Calculated properties

Task: estimate the DD-PBE0 on HSE06 geometries result for a substitutional Al impurity paired with a substitutional B impurity (AlC–BC) in carbon in #227 (charge +1, spin 1/2, about Cs symmetry, nucleus: Al with 3 C at 1.80 to 1.84 Å and 1 B at 1.92 Å, part of the defect, 1.84 Å from the atom with the most spin) (remark: probably depends on the cell's size).
Answer: spin-up minus spin-down electron count in the atom's Voronoi cell 0.046 electrons

Task: estimate the r2SCAN+rVV10//rev-vdW-DF2 result for an adlayer of atomic Ni on Ni/Si-terminated NiSi(010) (axes b < a < c) (A = 1.16 nm²) (remark: not checked against measurements; the surface itself rearranges; at best metastable in rev-vdW-DF2; may include the slab's own magnetism; may be far too high, as forms that rebuild the surface were set aside).
Answer: ΔEf per adsorbate at 23.4 nm^-2 vs. Ni(s), mean 0.11 eV

Task: estimate the RPBE//r2SCAN+rVV10 result for the reaction I(g) → I(surface) on 4H-SiC(11-20), clean before adsorbing 7.5 I nm⁻² (cell area 1.07 nm²) (remark: r2SCAN+rVV10 missed its lab check on metals).
Answer: mean reaction energy between zero coverage and this coverage -1.50 eV

Task: estimate the r2SCAN result for Be incorporated on the Ga sublattice paired with Sn incorporated on the Ga sublattice (BeGa–SnGa) in wurtzite gallium(III) nitride in #186 (defect charge of 0).
Answer: net Bader charge of one nitrogen atom located 1.1 Å from the centre of the defect -1.68 e, net Bader charge of one nitrogen atom located 2.0 Å from the centre of the defect -1.73 e, N Bader charge averaged over 2 atoms located 2.6 Å from the center of the defect -1.60 e, N Bader charge averaged over 2 atoms located 2.9 Å from the center of the defect -1.74 e, Ga Bader charge averaged over 2 atoms located 3.5 Å from the center of the defect 1.61 e and net Bader charge of one nitrogen atom located 3.5 Å from the centre of the defect -1.60 e